First-principles data

| crystal | symmetry | case | theory | remark | result |
|---|---|---|---|---|---|
| Lu3CuGeS7 | P63 | (10-12) surface | r²SCAN | - | surface energy 0.75 J m⁻² |
| CaMgBe4N4 | P-3m1, #164 | - | r²SCAN | - | formation energy -1.18 eV per atom |
| AlF4 | I4_1/amd, #141 | - | G₀W₀@r2SCAN, before the exciton | - | computed G0W0 band gap without excitonic effects 11.27 eV |
| RuC | F-43m | (331) surface | r²SCAN | may be polar | surface energy 2.41 J m⁻² |
| Ba2RuGe3 | P-62m, #189 | - | r²SCAN | - | formation energy -0.37 eV per atom |
| GaIr(BO3)2 | R-3 | - | r²SCAN | - | mass per unit volume 7.06 g/cm3; decomposition energy ΔEd (compound minus competing phases) 62 meV per atom; cohesive energy of the solid 5.86 eV per atom |
| SbB3O6 | Cmc2_1, #36 | - | r²SCAN | - | volume per atom 13.0 Å³/atom |
| CrZr2V2O12 | Pbcn | - | HSE06 | - | computed energy band gap 3.46 eV |
| Na6MgScAl3SnO12 | C2 | - | r²SCAN | - | G-modulus 87 GPa; elastic modulus (E) 214 GPa |
| Nb31C32 | Pm-3m, #221 | - | GGA-PBEsol | - | incompressibility 312 GPa |
| (110) Sc3AsS3 surface | P4_1, #76 | - | r²SCAN | - | ionization potential 5.15 eV |
| OsInGa2 | P4_2/mnm, #136 | - | r2SCAN+rVV10 | - | net magnetization 0.00 Bohr magnetons per atom |